Calculated properties

compound & symmetry & system & theory & remark & result \\
\hline
Si(001)-(2×1):H with non-rebonded SB steps & - & reaction SiHSiH3(g) + H* → SiH2(SiH3)* (insertion in a surface bond) at a surface Si atom at a step's edge, slab model with a 4.73 nm² lateral cell & r²SCAN+rVV10 & not checked against measurements; no saddle was found & activation barrier (from the start of the path) 0.00 eV \\
a-In–Ga–Zn–O with cation ratio In:Ga:Zn = 2:3:1 & - & In atom (neighbours O at 2.02, 2.06, 2.07 and 2.09 Å; nearest metal In at 3.19 Å; 2.45 Å from the defect) at an O vacancy (charge +1; the missing O was bonded to 2 In and 2 Ga; nearest metals Ga at 1.8 Å, Ga at 2.1 Å, In at 2.2 Å, In at 2.5 Å and Zn at 3.3 Å) & r2SCAN & not checked against measurements; a learned potential made the glass; this method's Ga and In couplings were 30 to 70% too small in two measured radicals; the isotropic part lacks core polarization; this form is never the stable one in HSE06 & isotropic ¹¹⁵In hyperfine coupling 193 MHz; principal ¹¹⁵In hyperfine value (smallest in size) 182 MHz; principal ¹¹⁵In hyperfine value (middle in size) 184 MHz; principal ¹¹⁵In hyperfine value (largest in size) 213 MHz \\
a-In–Ga–Zn–O with cation ratio In:Ga:Zn = 1:2:1 & - & O atom (neighbours Ga at 1.84 Å (which has 4 O), Ga at 1.89 Å (3 O), Zn at 2.02 Å (4 O); 2.66 Å from the defect) at an O vacancy (charge +1; the missing O was bonded to 1 In and 2 Ga; nearest metals Ga at 1.6 Å, Ga at 2.8 Å, In at 2.8 Å, In at 2.9 Å and Zn at 3.2 Å) & HSE06 on r²SCAN geometries & not checked against measurements; a learned potential made the glass; this form is never the stable one in HSE06 & isotropic ¹⁷O hyperfine coupling -68.0 MHz; principal ¹⁷O hyperfine value (smallest in size) -55.4 MHz; principal ¹⁷O hyperfine value (middle in size) -56.0 MHz; principal ¹⁷O hyperfine value (largest in size) -92.5 MHz \\
Si$_{30}$C$_{10}$O$_{55}$H$_{30}$ model of organosilicate glass (SiCOH) with a methyl-to-silicon ratio of 1:3 & - & reaction Si-CH3 + H2 → Si-H + CH4 of one molecule with one Si-CH3 bond, initial state with the molecule next to the bond, one site chosen for a low-lying TS, bond length 1.83 Å, attacked Si neighbors: 3 O + 1 C, leaving C neighbors: 3 H + 1 Si, angles to the bond: 107°, 112°, 113° & r²SCAN+rVV10 & the glass is a bond-switching model & distance from the attacked Si to the leaving C 1.83 Å; distance from the attacked Si to the molecule's attacking H 4.02 Å; distance from the molecule's attacking H to the transferred H 0.74 Å; distance from the leaving C to the transferred H 3.82 Å \\
vacuum-separated HfO$_2$ (101) slab containing 5 cation planes and constructed from the tetragonal structure (space group P42/nmc) & - & indexed in a 3.6 × 3.6 × 5.2 Å basis, double-sided HCl adsorption, 3 per side per 45 Å² cell & r²SCAN+rVV10 & not checked against measurements; it may have no barrier to the lower form; only metastable & mean Bader charge of O bound to 4 cations (at the surface) -1.33 e; mean bond length of OH bound to 2 cations (at the surface) 2.16 Å; mean Bader charge of OH bound to 2 cations (at the surface) -0.68 e; mean bond length of OH bound to 3 cations (at the surface) 2.27 Å; mean Bader charge of OH bound to 3 cations (at the surface) -0.70 e \\
lone cadmium adatom on suspended monolayer graphene with a subnanometre pore of one missing C6 ring, its 6 rim atoms replaced by nitrogen & - & - & rev-vdW-DF2 on r²SCAN+rVV10 geometries & the same calculation in r2SCAN+rVV10 missed its lab check & binding energy (at its deepest site, against the free atom, positive if bound) 1.43 eV; energy relative to an adatom on the pristine sheet (at its deepest site) -1.29 eV \\
initially bare RuAl(110), after adsorbing 8.0 S per nm² & - & 1.00 nm² cell & r²SCAN+rVV10 & r2SCAN+rVV10's magnetism here may be an artefact & mean Bader charge before the modification (surface Al bonded to 1 S of the added atoms) 1.72 e; mean Bader charge after the modification (surface Al bonded to 1 S of the added atoms) 2.14 e; mean length of the intact back bonds to Ru before the modification (surface Al bonded to 1 S of the added atoms) 2.574 Å; mean length of the intact back bonds to Ru after the modification (surface Al bonded to 1 S of the added atoms) 2.559 Å \\
a-In–Ga–Zn–O with cation ratio In:Ga:Zn = 1:3:6 & - & O atom (bonded to 1 Ga and 3 Zn; 3.93 Å from the defect) at interstitial H (charge -1; as H on metal; nearest metals Ga at 1.6 Å, Zn at 2.1 Å, In at 2.7 Å, Zn at 3.2 Å and Ga at 3.3 Å) & r2SCAN & such values missed their lab check; a learned potential made the glass; usually not the lowest form at this charge; includes a lasting rearrangement of the glass & quadrupole coupling C_Q of ¹⁷O -2.93 MHz; field-gradient asymmetry η 0.77 \\
Ru(0001) surface with a 1/4 ML p(2×2) oxygen adlayer in hcp hollow sites & - & F atom (bonded to 2 Ru of the surface) of reacted CF2 (split into CF (on Ru) and F (on Ru)), at a coverage of 0.99/nm² & PBEsol ΔSCF on r²SCAN+rVV10 geometries & not checked against measurements; other products may be lower & core-level F 1s binding-energy shift (relative to F bonded to C in gaseous CF2, after adding the adsorbate-free surface's work function) -7.25 eV \\
gaseous Ru(guan)3 & - & guan: N,N'-diisopropyl-2-dimethylamidoguanidinato & PBE0-D3(BJ) & - & dipole moment 0.14 D; HOMO energy -4.57 eV; calculated HOMO-LUMO gap 3.25 eV; zero-point energy 2290.1 kJ/mol; standard entropy at 298 K 1073 J/(mol K); harmonic wavenumber of the strongest infrared band 1566 cm-1 \\
gaseous HfMeF⁻ & - & doublet, anion of: fluoro(methyl)hafnium & ωB97X-D3(BJ) & - & Hf-C distance 2.250 Å; Hf-F distance 1.958 Å; C-Hf-F angle 134 degrees \\
CuAu-ordered Ga$_{0.5}$Al$_{0.5}$As & - & Cr-for-Ga substitution, chemically ordered alloy & HSE06 & this method missed its lab check on levels & emission width at 300 K (electron capture at charge 0) 0.22 eV \\
Ag (elemental silver) & - & substitutional Cd & RPBE & the same calculation in PBEsol missed its lab check & relaxation volume 2.9 Å³; slope of the formation energy with tensile biaxial strain in the (111) plane -16 meV/%; slope of the formation energy with tensile strain under uniaxial stress along [100] -2 meV/% \\
polar orthorhombic (Pca21) HfO2 with Al on 6.25% of the cation sites and compensating vacancies on 1.56% of the O sites, with the dopants filling adjacent cation planes in turn, normal to the polar phase's c axis & - & stress-free, Hf30Al2O63 cell, single domain, axis 1 the long one and 3 along the polarization as counted from fluorite & PBEsol & not checked against measurements & elastic constant C11 343 GPa; elastic constant C22 382 GPa; elastic constant C33 386 GPa; elastic constant C23 127 GPa; elastic constant C13 103 GPa; elastic constant C12 132 GPa \\
gas-phase reaction SiF3(NHEt) → SiHF3 + HN=CHMe & - & - & transition-state theory on CCSD(T)//PBE0-D3(BJ) & not checked against measurements & log10 of the high-pressure rate constant in s⁻¹ (200 °C) -22.4; log10 of the high-pressure rate constant in s⁻¹ (300 °C) -16.2; log10 of the high-pressure rate constant in s⁻¹ (400 °C) -11.8 \\
alpha-Al2O3 & R-3c & Fe on Al's site, net spin 4 μB at charge +1 and 5 μB at charge 0, in a metastable form at charge +1 & HSE06 & the carrier changes its orbital on the way; from an extrapolated curve; such barriers missed their lab check, and real ones can be far lower & classical capture barrier from the configuration-coordinate curves (hole capture at charge 0) 0.00 eV \\
AlN & P63mc & ordered alloy with Cd on 1 of 8 Al sites, wurtzite structure, neutral Al7CdN8 cell of symmetry P3m1, in shear on (10-10) along [-12-10], other stresses relaxed & RPBE & - & true shear stress (at 21% shear strain) 14.1 GPa; true shear stress (at 24.5% shear strain) 14.4 GPa; true shear stress (at 26.2% shear strain) 14.0 GPa; true shear stress (at 28% shear strain) 12.8 GPa \\
AlH2(N(CH3)2) adsorbed on Al/Ir-terminated IrAl(110) & - & - & detailed balance with unit sticking on optB88-vdW//rev-vdW-DF2 & the same calculation in rev-vdW-DF2 missed its lab check on binding energies; a bond is so stretched that an adsorbate may be little more than its pieces & log10 of the desorption rate constant in s⁻¹ (200 °C) -19.4; log10 of the desorption rate constant in s⁻¹ (300 °C) -13.2; log10 of the desorption rate constant in s⁻¹ (400 °C) -8.8 \\
vacuum-separated ZrO$_2$ (112) slab containing 8 cation planes and constructed from the tetragonal structure (space group P42/nmc) & - & Miller indices refer to a 3.6 × 3.6 × 5.2 Å cell, 3 O per 37 Å² cell on each surface replaced by 2 F each & r²SCAN+rVV10 & not checked against measurements; it may have no barrier to the lower form; only metastable; the k-mesh can miss a band edge & ionisation energy (mean of both faces) 9.83 eV; electron affinity (mean of both faces) 5.05 eV; calculated band gap (counting any surface states) 4.78 eV \\
InGaZnO4 & P2/m & Li on Zn's site next to interstitial H, with its cations ordered, in its lowest form at each charge & DD-r²SCAN & not checked against measurements & transition level above valence band (+1/0) 0.73 eV; pressure coefficient of the transition level's height above the valence band (+1/0) -22 meV/GPa; pressure coefficient of the transition level's depth below the conduction band (+1/0) 45 meV/GPa \\
Hf$_{0.5}$Zr$_{0.5}$O$_2$:Ge (Pca2₁, Ge on 6.25% of cation sites) & - & ε = -3% (biaxial), (001) film, Hf$_{15}$Zr$_{15}$Ge$_2$O$_{64}$ SQS supercell, uniform P reversal, spacer and polar layers trading places & r²SCAN+rVV10 & - & volume per cation site (at the transition state) 32.01 Å³; calculated band gap (at the transition state) 4.27 eV \\
clean W(110) & - & reaction HfCp(NMe2)3 → C11H22HfN3* + H* (by C-H scission; HfCp(NMe2)3 = (cyclopentadienyl)tris(dimethylamido)hafnium) at a full inhibitor layer of acetylacetone (enol) (bound by Hacac → C5H7O2* + ½ H2; 2.7 per nm²), 1.48 nm² of surface per supercell & rev-vdW-DF2//r²SCAN+rVV10 & not checked against measurements & transition-state energy (relative to the separated reactants) 1.72 eV; activation barrier (from the adsorbed state) 2.41 eV; shift of the transition-state energy by the inhibitor (inhibited less uninhibited surface, each at its best site) 4.39 eV \\
clean Rh(111) & - & N atom (in C4H12N2Si; bonded to 2 C and Si, and to Rh of the surface) of reacted SiH2(NMe2)2 (split into C4H12N2Si (on Rh) and 2 × H (on Rh)), at a coverage of 1.01/nm² & r²SCAN ΔSCF on r²SCAN+rVV10 geometries & not checked against measurements; other products may be lower & core-level N 1s binding-energy shift (relative to N bonded to 2 C and Si in gaseous SiH2(NMe2)2, after adding the adsorbate-free surface's work function) 0.03 eV; initial-state part of the N 1s shift (relative to N bonded to 2 C and Si in gaseous SiH2(NMe2)2, after adding the adsorbate-free surface's work function) 2.84 eV; final-state (screening) part of the N 1s shift (relative to N bonded to 2 C and Si in gaseous SiH2(NMe2)2, after adding the adsorbate-free surface's work function) -2.81 eV \\
Al(100) slab, initially bare, with Cl surface coverage of 12.6 atoms per square nanometre & - & reaction Cl(g) → Cl(surface), periodic surface cell, 1.27 nm² in area & RPBE//r²SCAN+rVV10 & r2SCAN+rVV10 missed its lab check; a rebuilt layer, which a real surface needn't reach & mean reaction energy (from zero up to this coverage) -3.22 eV \\